{"compound": "amorphous SiO2 with 4.1 Si-CH3 per nm²", "system": "band of the rock of CH3 bonded to Si (mixed with the motion of the slab's own bonds; the higher in wavenumber of 2 such; 10 modes per cell), 1.5 nm² surface cell", "method": "r2SCAN+rVV10", "remark": "such values missed their lab check in r2SCAN+rVV10; one small patch, and a learned potential made the glass; less sure, as it couples to atoms that were held", "harmonic wavenumber of the band's lowest mode [cm-1]": 794, "harmonic wavenumber of the band's highest mode [cm-1]": 867, "harmonic wavenumber (as seen by a field normal to the surface) [cm-1]": 841, "harmonic wavenumber (as seen by a field parallel to the surface) [cm-1]": 813}
{"compound": "gas-phase dissociative ionization e⁻ + Y(OH)(OiPr)2 → Y(OiPr)2 + OH⁺ + 2 e⁻", "method": "r2SCAN-D4//ωB97X-D3(BJ)", "remark": "not checked against measurements", "thermochemical threshold energy at 0 K [eV]": 18.08}
{"compound": "amorphous In-Ga-Zn oxide (In:Ga:Zn = 1:4:1)", "system": "Ga atom (bonded to 4 O; 3.93 Å from the defect) at an O vacancy holding two H (charge 0; as two H on metals; the missing O was bonded to 3 Ga and 1 Zn; nearest metals Ga at 1.7 Å, Ga at 2.0 Å, Ga at 2.4 Å, Zn at 2.7 Å and Ga at 3.5 Å)", "method": "r2SCAN", "remark": "not checked against measurements; a learned potential made the glass; with the core hole its sign may differ", "initial-state Ga 1s binding-energy shift (relative to its element's mean in the defect-free film) [eV]": -0.02, "initial-state Ga 1s binding-energy shift (relative to the same atom without the defect) [eV]": -0.27}
{"compound": "diamond-cubic germanium", "space_group": "Fd-3m", "system": "sulfur–silicon complex (S(Ge)–Si(Ge)), at the measured lattice, charge +1, spin 1/2, about Cs symmetry, nucleus: Ge with 4 Ge at 2.44 to 2.45 Å, 6.09 Å from the atom with the most spin, mean of 2 alike", "method": "PBEsol on HSE06 geometries", "net spin on the atom (in its Voronoi cell) [electrons]": 0.018}
{"compound": "complex of one nitrogen vacancy and 2 fluorine atoms near the interface of HfO2 on GaN(0001)", "system": "interface 1 (HfO2 on Ga-polar GaN(0001)), 1.5 Å into the GaN", "method": "r2SCAN", "remark": "one site in one model; the defect moves or rebonds away from this site; includes a wider rearrangement of the stack; not checked against measurements", "binding energy (positive if bound) relative to 2 free F atoms (charge +1 before and after) [eV]": 8.99, "binding energy (positive if bound) relative to 2 free F atoms (Fermi level at the VBM of GaN) [eV]": 6.84, "binding energy (positive if bound) relative to 2 free F atoms (Fermi level at mid-gap of GaN) [eV]": 8.99, "binding energy (positive if bound) relative to 2 free F atoms (Fermi level at the CBM of GaN) [eV]": 8.99}
{"compound": "Be at the coincidence interface of Cu(111) with bcc Ta(110)", "system": "one solute atom per 0.78 nm², matched at 14:10 surface cells, rotated by 10.2°, Ta strained by 3.1% and -2.7%", "method": "r2SCAN", "remark": "this method missed its lab check; an idealized interface, with no sites tried inside the Ta; the conductor would break within itself first", "Rice-Wang change in the work of separation per solute atom (negative if embrittling) (solute on the Ta fracture surface) [eV]": 0.87, "change in the work of separation per area (solute on the Ta fracture surface) [J/m²]": 0.18}
{"compound": "Nb at the Rh/SiO2 coincidence phase boundary, (111) plane of Rh against the O-terminated (0001) plane of α-quartz SiO2", "system": "0.81 nm² of interface per solute atom, surface cell ratio 13:4, relative rotation 13.9°, residual SiO2 strain -1.5% / -1.5%", "method": "r2SCAN", "remark": "not checked against measurements; an idealized interface, with no sites tried inside the SiO2; may depend strongly on the coverage", "segregation energy from a substitutional site in bulk Rh (negative if bound) (most stable site) [eV]": -2.36}
{"compound": "N2H4 adsorbed on bare Ti(0001)", "system": "coverage 0.84 per nm², intact", "method": "r2SCAN+rVV10", "remark": "this method missed its lab check; the slab's magnetism is unchecked; the slab's magnetism is probably much exaggerated; at best metastable, as a reacted form is lower in r2SCAN+rVV10", "adsorption energy (negative if bound) [eV]": -1.41}
{"compound": "surface reaction Al(N(CH3)2)2(ads) + RuCl4(ads) → Al(N(CH3)2)2Cl(ads) + RuCl3(ads) on Al/Ru-terminated RuAl(110)", "method": "rev-vdW-DF2", "remark": "this method puts whole depositions too far uphill", "reaction energy (each species adsorbed separately) [eV]": -0.10}
{"compound": "wurtzite AlN", "space_group": "P63mc", "system": "Ge on Al's site next to Sc on Al's site, charge 0, spin 1/2, about C1 symmetry, nucleus: N with 3 Al at 1.88 to 1.91 Å and 1 Ge at 1.93 Å, 1.93 Å from the atom with the most spin", "method": "DD-PBE0 on HSE06 geometries", "remark": "this charge is never the stable one", "isotropic ¹⁴N hyperfine coupling a [MHz]": 43.8, "axial ¹⁴N hyperfine coupling b (A∥ = a + 2b) [MHz]": 3.49, "quadrupole coupling eQVzz/h of ¹⁴N [MHz]": 1.71, "net spin on the atom (in its Voronoi cell) [electrons]": 0.086}
{"compound": "an extra O atom in amorphous Ni50Ta50", "system": "in one cell, at the highest saddle of the easiest endless path, with nearby atoms Ni 1.87, Ta 2.01, Ta 2.05, Ta 2.12 Å away", "method": "r2SCAN", "remark": "a learned potential made the glass; no mode is imaginary here, as the unstable one also moves the host", "vibrational frequency of O in the fixed host (lowest of three modes) [cm⁻¹]": 265, "vibrational frequency of O in the fixed host (middle of three modes) [cm⁻¹]": 406, "vibrational frequency of O in the fixed host (highest of three modes) [cm⁻¹]": 607}
{"compound": "monoclinic zirconia", "system": "gold substitutional on zirconium, total magnetic moment 0 μB for q = +1 and 1 μB for q = 0", "method": "HSE06", "remark": "one charge is never the lowest (negative U); the carrier changes its orbital on the way; one vibration describes it poorly; from an extrapolated curve; such barriers missed their lab check, and real ones can be far lower", "Marcus capture barrier (electron capture at charge +1) [eV]": 0.03}